## KAgO₂ (Pmmm, orthorhombic), neutral V_K, calculated in a cell of 32 atoms
AM05 results
remark: doubtful
cell spin magnetic moment: 0.223 Bohr magnetons
largest atomic spin magnetic moment: 0.010 Bohr magnetons

## InAl₆Sb₇ (R3m, rhombohedral), neutral V_Sb (site 1 of 7), calculated in a cell of 42 atoms
r2SCAN meta-GGA results
remark: doubtful
cell spin magnetic moment: 0.333 Bohr magnetons
largest atomic spin magnetic moment: 0.054 Bohr magnetons

## SrFeGa₄ (Pmma, orthorhombic), Al_Ga (4-fold site), 1-in-16 replacement
DFT (PBEsol) results
remark: doubtful: a label or description may not fit the structure that was computed
cell spin magnetic moment: 2.091 Bohr magnetons

## Sr₃BeN₂O (P4/mmm, tetragonal), Ga_Be, 1-in-4 replacement
MS1 results
cell spin magnetic moment: 0.926 Bohr magnetons
largest atomic spin magnetic moment: 0.103 Bohr magnetons

## KHBr₂ (I4/mcm, tetragonal), Se_Br, 1-in-16 replacement
WC results
cell spin magnetic moment: 1 Bohr magnetons
largest atomic spin magnetic moment: 0.663 Bohr magnetons

## Cs₂MoBr₆ (Fm3̄m, cubic), Al_Mo, 1-in-4 replacement
HISS results
cell spin magnetic moment: 5.019 Bohr magnetons
largest atomic spin magnetic moment: 1.565 Bohr magnetons

## CuSiO₃ (Pmma, orthorhombic), Au_Cu, 1-in-6 replacement
r2SCAN+rVV10 results
remark: not the ground state
cell spin magnetic moment: 4 Bohr magnetons
largest atomic spin magnetic moment: 0.725 Bohr magnetons

## HfTi₂Pt₄Sb₄ (I4̄2m, tetragonal), Ta_Ti, 1-in-8 replacement
WC results
remark: doubtful
cell spin magnetic moment: 0.463 Bohr magnetons
largest atomic spin magnetic moment: 0.106 Bohr magnetons

## wurtzite ZnSe (P63mc), Pd substituting for Zn, 1 in 18
LMBJ results
cell spin magnetic moment: 2 Bohr magnetons
largest atomic spin magnetic moment: 0.959 Bohr magnetons

## ZrSiO4 (I41/amd), Ru substituting for Si, 1 in 8
r2SCAN+D3(BJ)-ATM results
cell spin magnetic moment: 2 Bohr magnetons
largest atomic spin magnetic moment: 1.055 Bohr magnetons

## Na2BSO4F3 (P-1), N substituting for O (site 2 of 4), 12.5% N
DFT (PBEsol) results
cell spin magnetic moment: 1 Bohr magnetons
largest atomic spin magnetic moment: 0.478 Bohr magnetons

## tetragonal SrRuO₃ (I4/mcm, tetragonal), Cd_Ru, 1-in-8 replacement
HSE06 hybrid DFT results
remark: doubtful
cell spin magnetic moment: 12 Bohr magnetons
largest atomic spin magnetic moment: 2.034 Bohr magnetons

## Ca6ZrSe8 (Fm-3m), neutral Se vacancy (6-fold site), 30-atom cell
r2SCAN+D3(BJ) results
cell spin magnetic moment: 0.000 Bohr magnetons
largest atomic spin magnetic moment: 0.000 Bohr magnetons

## scheelite-type YVO4 (I41/a), In substituting for V, 1 in 4
SCAN+rVV10 results
cell spin magnetic moment: 1.999 Bohr magnetons
largest atomic spin magnetic moment: 0.572 Bohr magnetons

## wurtzite-stannite Ag₂HgSnS₄, Sn-site vanadium, 1-in-4 replacement
r2SCAN+D3(BJ)-ATM results
cell spin magnetic moment: 1 Bohr magnetons
largest atomic spin magnetic moment: 0.990 Bohr magnetons

## ZnAl2O4 spinel (Fd-3m), Ag substituting for Zn, 1 in 8
r2SCAN+D3(BJ)-ATM results
cell spin magnetic moment: 1 Bohr magnetons
largest atomic spin magnetic moment: 0.391 Bohr magnetons

## delafossite LaCuO₂ (R3̄m, rhombohedral), W_La, 1-in-8 replacement
DFT (PBEsol) results
remark: doubtful: the moment doesn't fit the electron count, so bands are partly filled on this k-mesh
cell spin magnetic moment: 2.874 Bohr magnetons
largest atomic spin magnetic moment: 1.440 Bohr magnetons

## TeO₃, N_O in a sheet, 1-in-24 replacement
r2SCAN+D3(BJ) results
cell spin magnetic moment: 1 Bohr magnetons
largest atomic spin magnetic moment: 0.800 Bohr magnetons

## ordered Si₀.₅Ge₀.₃₁₂₅Sn₀.₁₈₇₅ (P3m1, trigonal), Mn_Si (site 5 of 8), 1-in-24 replacement
r2SCAN meta-GGA results
remark: doubtful: the moment doesn't fit the electron count, so bands are partly filled on this k-mesh
cell spin magnetic moment: 3.5 Bohr magnetons
largest atomic spin magnetic moment: 3.740 Bohr magnetons

## Ga3AlP3As (Pmm2), neutral Ga-on-As antisite (next to 4 Al), 32-atom cell
r2SCAN meta-GGA results
remark: doubtful: the moment doesn't fit the electron count, so bands are partly filled on this k-mesh
cell spin magnetic moment: 1 Bohr magnetons
largest atomic spin magnetic moment: 0.189 Bohr magnetons

## AgCrTiS₄ (P2/m, monoclinic), Cd_Cr, 1-in-4 replacement
r2SCAN meta-GGA results
remark: doubtful: the moment doesn't fit the electron count, so bands are partly filled on this k-mesh
cell spin magnetic moment: 8.347 Bohr magnetons
largest atomic spin magnetic moment: 2.848 Bohr magnetons

## Ba₃SiO₅ (I4/mcm, tetragonal), Ir_Si, 1-in-4 replacement
DFT-LDA results
cell spin magnetic moment: 1.003 Bohr magnetons
largest atomic spin magnetic moment: 0.505 Bohr magnetons

## monoclinic ZrO₂, Mo_Zr, 1-in-8 replacement
DFT-LDA results
cell spin magnetic moment: 0.000 Bohr magnetons
largest atomic spin magnetic moment: 0.000 Bohr magnetons

## BaLaNO (Pmc2₁, orthorhombic), neutral Fᵢ, calculated in a cell of 32 atoms
DFT (PBEsol) results
remark: doubtful: the moment doesn't fit the electron count, so bands are partly filled on this k-mesh
cell spin magnetic moment: 0.773 Bohr magnetons
largest atomic spin magnetic moment: 0.086 Bohr magnetons

## ordered Sr₀.₈Ca₀.₂S (I4/mmm, tetragonal), neutral Hᵢ, calculated in a cell of 30 atoms
DFT-LDA results
cell spin magnetic moment: 1 Bohr magnetons
largest atomic spin magnetic moment: 0.415 Bohr magnetons

## LiAcSbH (P3m1, trigonal), neutral V_Sb, calculated in a cell of 32 atoms
DFT (PBEsol) results
remark: doubtful: the moment doesn't fit the electron count, so bands are partly filled on this k-mesh
cell spin magnetic moment: 0.778 Bohr magnetons
largest atomic spin magnetic moment: 0.017 Bohr magnetons

## Sr₂As (I4/mmm, tetragonal), neutral Asᵢ, calculated in a cell of 30 atoms
DFT-LDA results
remark: doubtful
cell spin magnetic moment: 0.013 Bohr magnetons
largest atomic spin magnetic moment: 0.001 Bohr magnetons

## PH4I (P4/nmm), Mo substituting for P, 1 in 8
rVV10 results
cell spin magnetic moment: 1 Bohr magnetons

## ordered Cs₀.₅K₁.₅CuP (Pm, monoclinic), neutral V_Cs, calculated in a cell of 32 atoms
DFT (PBEsol) results
cell spin magnetic moment: 0.999 Bohr magnetons
largest atomic spin magnetic moment: 0.045 Bohr magnetons

## ordered In₀.₂₅Ga₀.₇₅As₀.₁₂₅Sb₀.₈₇₅ (Cm, monoclinic), neutral V_Ga (site 5 of 6), calculated in a cell of 48 atoms
r2SCAN0 results
remark: doubtful
cell spin magnetic moment: 0.000 Bohr magnetons
largest atomic spin magnetic moment: 0.266 Bohr magnetons

## FrPbF₃ (R3c, rhombohedral), Ga_Pb, 1-in-6 replacement
DFT (PBEsol) results
remark: doubtful: the moment doesn't fit the electron count, so bands are partly filled on this k-mesh
cell spin magnetic moment: 0.778 Bohr magnetons
largest atomic spin magnetic moment: 0.277 Bohr magnetons

## thortveitite-type Sc2Ge2O7 (C2/m), Pb substituting for Sc, 1 in 6
optB88-vdW results
cell spin magnetic moment: 0.999 Bohr magnetons
largest atomic spin magnetic moment: 0.235 Bohr magnetons